Calculated properties

Within SevenNet-l3i5 (machine-learned potential), ilmenite-type SnZnO3 in No. 148 is found to have a volume per atom of 12 Å³ per atom.
ordered CdSe0.5Te0.5 in No. 156 was studied in vdW-DF3-opt2, where its volume per atom equals 32 Å³ per atom.